Calculated properties

the gas-phase dissociative electron attachment e⁻ + SnCl3(NHMe) → SnCl2(NHMe)⁻ + Cl was studied in CCSD(T)//ωB97X-D3(BJ) (remark: not checked against measurements), where its thermodynamic threshold (T = 0 K) equals 0.19 eV.

Within r²SCAN, As on O's site in α-Al2O3 (R-3c) (neutral, 1 unpaired electron) is found to have an As self-force constant along the softest principal axis of 9.9 eV/Å², an intermediate principal value of the onsite force-constant tensor Φ$_{ii}$ of the arsenic atom of 29.7 eV/Å² and a largest eigenvalue of the on-site force-constant matrix of As of 41.7 eV/Å².

A F-on-C substitution in 3C-SiC (defect charge +2, spin moment 1 μ$_{B}$, phonon-electron scattering not included) was studied in HSE06 (partly with r²SCAN force constants) + T-matrix and Boltzmann transport (remark: the same calculation in r2SCAN missed its lab check on dopants that give free carriers; the defect's scattering is probably a little low; leaves out scattering by the defect's spin or reorientation; may not be converged in the phonon mesh; from a small supercell, whose images affect the defect strongly; rough, as an atom is too loosely held to be harmonic), where its lattice thermal conductivity (LTC) with 1 × 10^17 defects/cm^3 at T = 300 K equals 539 W/m·K, its phonon thermal conductivity at 300 K and a defect density of 1 × 10¹⁸ cm⁻³ equals 519 W/m·K, its phonon thermal conductivity at 300 K and a defect density of 1 × 10¹⁹ cm⁻³ equals 413 W/m·K and its κ$_{latt}$(300 K) at a defect concentration of 1×10²⁰ cm⁻³ equals 184 W/m·K.

Ca diffusing by the vacancy mechanism in RuAl (Pm$\bar{3}$m, cubic) (replacing ruthenium, with a ruthenium-site vacancy as its partner) was studied in r²SCAN (remark: not checked against measurements; an upper bound; activation energies built on it missed their lab check), where its migration barrier in all three dimensions equals 2.28 eV and its maximum saddle-point energy of the dopant-moving jumps, with the lowest dopant–vacancy pair as zero equals 0.88 eV.

Sc-terminated ScSi(010) with subsurface interstitial Cl (axes c < a < b, 1.7 Cl atoms/nm², most stable site 2.15–4.3 Å below the surface) was studied in RPBE on rescaled rev-vdW-DF2 geometries (remark: the same calculation in rev-vdW-DF2 missed its lab check on pure metals; metastable, as a structure with a displaced host atom lies over 1 eV lower), where its absorption energy of chlorine with respect to gaseous HCl minus half a molecule of H$_{2}$ (negative values are exothermic) equals 2.37 eV and its relative energy (on-surface chlorine taken as zero) equals 4.51 eV.

Within r²SCAN+rVV10//rev-vdW-DF2, *MoOCl$_{3}$ → *MoCl$_{3}$ + *O on CO*-precovered Mo(110), 10.7 CO* nm⁻² (supercell area of 1.12 nm²) (remark: the same calculation in rev-vdW-DF2 missed its lab check on clean surfaces' barriers; the saddle has no imaginary mode on a rigid slab; an earlier saddle may be higher; the top lies below the separated reactants or products) is found to have a TS energy vs. gas-phase reactant of -1.48 eV and a ΔE$_{TS}$ relative to the clean surface (gas-phase reference for both) of 3.71 eV.

Within a mean-field microkinetic model on optB88-vdW//rev-vdW-DF2 (worse than guessing on published processes), thermal ALD, film: CoSi, starting surface: CoSi(100), mixed Co/Si termination, pulse sequence: CoH(PF$_{3}$)$_{4}$, SiH$_{3}$Cl (doses: 10 Pa for 2 s then 100 Pa for 10 s, with 5 s purges) (remark: this model missed its lab check; growth from the precursor alone may be false; no growth of CoSi, with solid SiP favoured; that may be false, as this functional puts deposition too far uphill) is found to have a net number of Co atoms deposited per unit area per cycle at 200 °C of 0.00 atoms/nm² and a net number of Si atoms deposited per unit area per cycle at 200 °C of 0.0069 atoms/nm².

An O atom (bonded to 3 Ga; 3.62 Å from the defect) at an O vacancy holding one H (charge +1; as H on metal; the missing O was bonded to 1 In, 1 Ga and 1 Zn; nearest metals Ga at 1.8 Å, Zn at 2.3 Å, In at 2.6 Å, Ga at 3.2 Å and Zn at 3.3 Å) in non-crystalline In–Ga–Zn oxide with [In]:[Ga]:[Zn] = 1:2:1 was studied in r²SCAN (remark: not checked against measurements; a learned potential made the glass; without the cell's charged background, about 0.2 eV higher per unit of positive charge; with the core hole its sign may differ), where its O 1s binding energy shift without final-state effects, relative to the O average in the defect-free film equals 0.43 eV and its defect-induced initial-state shift in the O 1s binding energy of the same atom equals -0.05 eV.

Within r²SCAN molecular dynamics, the recoil ejection of MoO from the surface of monolayer MoS$_{2}$ with O substituting for S at 2.9 per nm² (one trajectory at a recoil energy of 19.29 eV, collective outward-normal kick to MoO including bridging ligands, 4 Mo-S, 1 Mo-O and 2 O-Mo surface bonds, Mo 1.66 Å below the highest atom, 1.40 nm² cell, 0 K, departing species defined as the kicked atoms and any ligands hanging on them, excluding any that split off) is found to have a m$_{sph}$ of the departing fragment at t = 9.31 fs of 0.00 Bohr magnetons, a m$_{sph}$ of the departing fragment at t = 20.25 fs of 0.86 Bohr magnetons, a m$_{sph}$ of the departing fragment at t = 32.72 fs of 1.30 Bohr magnetons, a m$_{sph}$ of the departing fragment at t = 46.12 fs of 1.73 Bohr magnetons, a m$_{sph}$ of the departing fragment at t = 60.26 fs of 1.87 Bohr magnetons and a m$_{sph}$ of the departing fragment at t = 75.11 fs of 1.68 Bohr magnetons.

Within r²SCAN, In on Ga's site next to Mg on Ga's site in beta-Ga2O3 (C2/m) (charge -1, on the Ga site with 6 O at 1.94 to 2.07 Å) (remark: such values missed their lab check, which had only other elements) is found to have an initial-state Ga 2p core-level shift (CLS) in binding energy vs. pristine bulk, mean over 2 atoms 2.7 Å from the defect centre of -0.50 eV, a Ga 2p binding energy shift relative to defect-free bulk in the initial-state approximation (single atom 4.0 Å from the defect centre) of -0.50 eV and a Ga 2p binding energy shift relative to defect-free bulk in the initial-state approximation (single atom 4.1 Å from the defect centre) of -0.32 eV.

the reactant complex of the gas-phase ligand exchange PtH(CH3)(CO)2 + BH3 → PtH2(CO)2 + BH2CH3 (singlet) was studied in ωB97X-D3(BJ), where its S$_{rel}$ (298 K, 1 bar, separated reactants as zero) equals -157.7 J/(mol K), its additional inter-reactant Pt–B bond distance equals 2.29 Å, its Mayer bond order of the additional Pt–B bond between the two reactants equals 0.26, its additional inter-reactant H–B bond distance equals 1.29 Å, its Mayer bond order of the additional H–B bond between the two reactants equals 0.63 and its net charge of the first reactant fragment from Hirshfeld population analysis equals 0.36 e.

an IrO$_{2}$(110)/PbTiO$_{3}$(001)/IrO$_{2}$(110) capacitor (P4mm film, O-terminated electrodes) under short-circuit conditions (11 cation planes thick, ending in PbO, rutile IrO2 strained to fit the film, single domain) was studied in TASK on r²SCAN+rVV10 geometries (remark: not checked against measurements; an electrode reconstructed; an interface reacted), where its E$_{z}$ in the film (+z along the out-of-plane polarization) equals -2.5 MV/cm.